## NiCuAg6La4 [Fmm2]
r2SCAN results
mass density: 7.758 g/cm^3
average nearest-neighbor distance: 2.784 Å
a: 7.549 Å
b: 9.452 Å
c-axis lattice parameter: 15.90 Å
average nearest-neighbor distance around Cu (CN = 3): 2.628 Å

## Ga2AgAu2Sc [P-3m1], (11-20) surface, 6.7 Å thick
r2SCAN results
workfunction: 4.59 eV

## Zn2Au2Sr [I4/mmm], (100) surface, 6.3 Å thick
r2SCAN+D3(BJ) results
remark: doubtful
near-Fermi-level density of states (DOS, window half-width ≈ 0.2 eV): 0.365 states/eV per atom

## W4BaO12 [Im-3m]
r2SCAN results
near-Fermi-level density of states (DOS, window half-width ≈ 0.4 eV): 0.164 states/eV per atom

## TaW2S6 [Cm], neutral S vacancy (site 2 of 6), 27-atom cell, from the pure elements
r2SCAN+D3(BJ)-ATM results
formation energy: 3.48 eV

## PtHf10Sb5 [C2], neutral Hf vacancy (6-fold site), 32-atom cell, μ_i = μ_i(pure element)
PET-OMat-S (machine-learned potential) results
formation energy: 1.32 eV

## GaSc3Y2N6 [C2/m], neutral Sc vacancy (site 1 of 2), periodic cell with 36 atoms
r2SCAN results
remark: doubtful: the moment doesn't fit the electron count, so bands are partly filled on this k-mesh
net spin magnetization integrated over the cell: 1.886 μB
maximum site-projected spin moment: 0.182 μB

## CdPb3SeTe3 [Cm]
SevenNet-l3i5 (machine-learned potential) results
atomic volume: 32.3 Å³ per atom

## Al5InP2Sb4 [P1], neutral P-on-Al antisite (site 5 of 5), periodic cell with 36 atoms
r2SCAN results
average outward relaxation of the first-neighbor shell around the defect: 0.077 Å
maximum host-atom displacement Δr_max: 0.286 Å

## TaPt [P4/nmm], (110) surface, 7.1 Å film
HSE12s results
remark: doubtful: it includes the strain energy of another functional's geometry
surface energy per unit area: 2.28 J m-2

## Al8Ti [I4/mmm], (001) surface, 7.8 Å thick
PBEsol results
near-Fermi-level density of states (DOS, window half-width ≈ 0.2 eV): 0.635 states/eV per atom

## InBiF6 [R-3], neutral Bi-on-In antisite, periodic cell with 32 atoms
PBEsol results
calculated widest gap in the density of states around E_F: 3.409 eV
calculated HOMO-LUMO energy gap ΔE_HL: 3.409 eV

## Hf2AgLi3Ba4S10 [P1]
PET-OMat-S+D3(BJ) (machine-learned potential) results
atomic volume: 23.0 Å³ per atom

## NiSrSiN [P4/nmm], (100) surface, 3.7 Å thick
HSE06 results
remark: doubtful
electron affinity χ: 2.32 eV

## NbSe2 [P63/mmc], As incorporated on the Nb sublattice (site 1 of 2), substituted fraction x = 1/12
MACE-MPA-0 (machine-learned potential) results
remark: doubtful: it includes the strain energy of another functional's geometry
ΔE_sub: 3.11 eV

## CoPSe [Pca21], (100) surface, 11.0 Å thick
HSE06 results
ionization potential (IP): 5.56 eV

## AlRuZr [Cmcm], (100) surface, 6.1 Å thick
r2SCAN results
near-Fermi-level density of states (DOS, window half-width ≈ 0.2 eV): 0.683 states/eV per atom

## GeTe2 [I-42d], (110) surface, 8.2 Å thick
PBEsol results
average nearest-neighbor distance: 2.694 Å
film thickness measured between the outermost atomic centers: 6.358 Å
shortest interatomic distance: 2.671 Å

## Pt7Ag6 [R-3m]
EAM (force field) results
Hill-averaged shear modulus G_H: 33.22 GPa
Young's modulus (Voigt–Reuss–Hill average): 93.03 GPa
C11: 208.3 GPa
C12: 138.5 GPa
C13: 124.2 GPa
C33: 211.3 GPa

## ordered Hg0.25Zn0.75S [Pm], neutral native S interstitial, periodic cell with 32 atoms
HSE06 results
calculated widest gap in the density of states around E_F: 1.959 eV
calculated HOMO-LUMO energy gap ΔE_HL: 1.959 eV

## RuPu [Pm-3m], (110) surface, 9.4 Å thick
LDA results
remark: doubtful
workfunction: 3.32 eV

## NiBa3O4 [R-3c], Al incorporated on the Ni sublattice, substituted fraction x = 1/4
r2SCAN results
net spin magnetization integrated over the cell: 5 μB
maximum site-projected spin moment: 1.309 μB

## Pd2Co2Ti3As4 [Pm]
HSE06 results
near-Fermi-level density of states (DOS, window half-width ≈ 0.4 eV): 0.280 states/eV per atom

## Cu3SrSi2 [P63/mmc], Al incorporated on the Si sublattice, substituted fraction x = 1/12
r2SCAN results
ΔE_sub: -0.02 eV

## BaCo2Si2 [I4/mmm]
PBEsol results
remark: without LO-TO splitting
highest Γ-point phonon frequency: 407 cm⁻¹

## Pt2B, slab cut parallel to the (10-11) plane, approx. thickness 10 Å, Au instead of the outermost Pt
PBEsol results
average nearest-neighbor distance: 2.109 Å
z_max − z_min of the atomic positions: 9.143 Å
nearest-neighbour separation between a substitutional atom and the host film: 2.167 Å

## AsP [P3m1], nanosheet, 2 monolayers
LDA results
remark: doubtful
ionization potential (IP): 5.70 eV

## Hf3ZrGaSi [C2]
PET-MAD-S 1.6 (machine-learned potential) results
bulk elastic modulus: 109 GPa

## Zn3AsCl3 [Pm], neutral As-on-Cl antisite (site 3 of 3), periodic cell with 28 atoms
HSE06 results
remark: doubtful: the moment doesn't fit the electron count, so bands are partly filled on this k-mesh
calculated widest gap in the density of states around E_F: 1.242 eV
calculated HOMO-LUMO energy gap ΔE_HL: 0.000 eV
net spin magnetization integrated over the cell: 1.5 μB
maximum site-projected spin moment: 0.501 μB

## TaRh3, (0001) film, about 11 Å thick, with Co for the outermost Rh
HSE12s results
net magnetization: 0.44 μ_B/atom

## Sn2Cu [Fm-3m]
PBEsol+D3 results
remark: doubtful
near-Fermi-level density of states (DOS, window half-width ≈ 0.4 eV): 0.517 states/eV per atom

## NiSc5Mg4 [P4/mmm], Cd incorporated on the Mg sublattice (site 1 of 2), 12.5% Cd doping
r2SCAN results
remark: doubtful: a missing or small moment may come from starting with too little spin, or none
net spin magnetization integrated over the cell: 0.005 μB
maximum site-projected spin moment: 0.001 μB